Simulation summary

At the r²SCAN level, Pd₆Ag₅Ga intermetallic (Immm, orthorhombic) shows a bulk modulus K of 138 GPa.